r2SCAN on HSE06 geometries run on diamond cubic Si (space group Fd-3m), B on Si's site next to Zn on Si's site, charge 0, spin 1/2, about Cs symmetry, nucleus: Si with 4 Si at 2.36 to 2.37 Å, 3.81 Å from the atom with the most spin, mean of 2 alike, the higher in isotropic coupling's size of 2 such (remark: the ground state is unsure; probably depends on the cell's size) finished: spin-up minus spin-down electron count in the atom's Voronoi cell = 0.027 electrons
DFT-HSE06 run on hafnon (hafnium orthosilicate), vacancy-hydrogen pair (V_O–H_i), charge -2, spin 1/2, about C1 symmetry, nucleus: Si with 4 O at 1.58 to 1.64 Å, 3.23 Å from the atom with the most spin finished: spin-up minus spin-down electron count in the atom's Voronoi cell = 0.005 electrons, s-projected spin magnetization within the atom's PAW sphere = 0.001 electrons, p-orbital spin population in the atom's PAW sphere = 0.002 electrons, d-orbital spin population in the atom's PAW sphere = 0.001 electrons
r2SCAN on HSE06 geometries run on 4H-SiC (space group P63mc), Fe on Si's site, 4H polytype, charge -1, spin 5/2, on the hexagonal site of Si, about C3v symmetry, nucleus: C with 4 Si at 1.87 to 1.89 Å, 4.77 Å from the atom with the most spin, mean of 6 alike finished: spin-up minus spin-down electron count in the atom's Voronoi cell = 0.018 electrons
DD-PBE0 on HSE06 geometries run on m-zirconium oxide, interstitial carbon atom, charge +3, spin 1/2, about C1 symmetry, nucleus: Zr with 7 O at 2.03 to 2.25 Å and 1 C at 2.65 Å, 2.65 Å from the atom with the most spin (remark: this charge is never the stable one) finished: spin-up minus spin-down electron count in the atom's Voronoi cell = 0.008 electrons
DFT-HSE06 run on β-trisilicon tetranitride, silicon-oxygen pair (Si_N–O_i), charge 0, spin 1/2, on the N site with 3 Si at a mean 1.74 Å, about C1 symmetry, nucleus: Si with 4 N at 1.71 to 1.74 Å, 3.44 Å from the atom with the most spin (remark: this charge is never the stable one) finished: spin-up minus spin-down electron count in the atom's Voronoi cell = 0.002 electrons, s-projected spin magnetization within the atom's PAW sphere = 0.001 electrons
DFT-HSE06 run on sinoite (disilicon dinitride oxide), copper substituting for silicon, charge -2, spin 1/2, about C1 symmetry, nucleus: Cu with 1 O at 1.85 Å and 3 N at 1.89 to 2.02 Å, part of the defect and with the most spin finished: spin-up minus spin-down electron count in the atom's Voronoi cell = 0.759 electrons, s-projected spin magnetization within the atom's PAW sphere = 0.009 electrons, p-orbital spin population in the atom's PAW sphere = 0.009 electrons, d-orbital spin population in the atom's PAW sphere = 0.728 electrons
DFT-HSE06 run on monoclinic hafnium dioxide (space group #14), titanium substituting for hafnium, charge -1, spin 1/2, about C1 symmetry, nucleus: Hf with 7 O at 2.05 to 2.26 Å, 3.4 Å from the atom with the most spin finished: spin-up minus spin-down electron count in the atom's Voronoi cell = 0.003 electrons, d-orbital spin population in the atom's PAW sphere = 0.002 electrons
DFT-HSE06 run on gallium(III) phosphide (GaP), interstitial hydrogen atom, charge 0, spin 1/2, about C3v symmetry, nucleus: Ga with 4 P at 2.37 to 2.63 Å, with the most spin (remark: this charge is never the stable one) finished: spin-up minus spin-down electron count in the atom's Voronoi cell = 0.271 electrons, s-projected spin magnetization within the atom's PAW sphere = 0.091 electrons, p-orbital spin population in the atom's PAW sphere = 0.160 electrons, d-orbital spin population in the atom's PAW sphere = 0.002 electrons
r2SCAN on HSE06 geometries run on monoclinic hafnium zirconate (HfZrO4) (space group #7), interstitial hydrogen atom, polar orthorhombic phase, Hf and Zr in alternate (001) planes, charge 0, spin 1/2, about C1 symmetry, nucleus: O with 2 Hf at 2.12 to 2.27 Å and 2 Zr at 2.14 to 2.22 Å, 2.22 Å from the atom with the most spin (remark: this charge is never the stable one) finished: spin-up minus spin-down electron count in the atom's Voronoi cell = 0.054 electrons
r2SCAN on HSE06 geometries run on low quartz (silicon dioxide), arsenic-magnesium pair (As_Si–Mg_Si), charge 0, spin 1/2, about C1 symmetry, nucleus: Si with 4 O at 1.61 to 1.63 Å, 3.77 Å from the atom with the most spin (remark: HSE06, which gave the structure, may spread the hole too far) finished: spin-up minus spin-down electron count in the atom's Voronoi cell = -0.001 electrons
DD-PBE0 on HSE06 geometries run on InGaZnO4 (space group P2/m), Sn on Ga's site next to interstitial F, Ga and Zn ordered in rows, charge +1, spin 1/2, about Cs symmetry, nucleus: Ga with 5 O at 1.90 to 2.01 Å, 2.01 Å from the atom with the most spin finished: spin-up minus spin-down electron count in the atom's Voronoi cell = -0.012 electrons
r2SCAN on HSE06 geometries run on germanium (Ge), vacancy, at the measured lattice, charge -1, spin 1/2, about Cs symmetry, nucleus: Ge with 4 Ge at 2.46 to 2.53 Å, 5.75 Å from the atom with the most spin (remark: probably depends on the cell's size; sensitive to the k-mesh) finished: spin-up minus spin-down electron count in the atom's Voronoi cell = 0.034 electrons
DD-PBE0 on HSE06 geometries run on zincblende SiGe, interstitial fluorine atom, an ordered alloy, charge 0, spin 1/2, about Cs symmetry, nucleus: Si with 4 Ge at 2.40 to 2.41 Å, 5.99 Å from the atom with the most spin, mean of 6 alike (remark: this charge is never the stable one) finished: spin-up minus spin-down electron count in the atom's Voronoi cell = 0.009 electrons
r2SCAN on HSE06 geometries run on h-BN (space group P63/mmc), vacancy of B next to a vacancy of N, at the measured lattice, charge -1, spin 1/2, about C2v symmetry, nucleus: N with 2 B at 1.39 to 1.40 Å, with the most spin, mean of 2 alike finished: spin-up minus spin-down electron count in the atom's Voronoi cell = 0.443 electrons
r2SCAN on HSE06 geometries run on indium(III) phosphide (InP), indium vacancy, charge -2, spin 1/2, about C3v symmetry, nucleus: P with 4 In at 2.56 to 2.58 Å, 4.08 Å from the atom with the most spin, mean of 3 alike finished: spin-up minus spin-down electron count in the atom's Voronoi cell = 0.042 electrons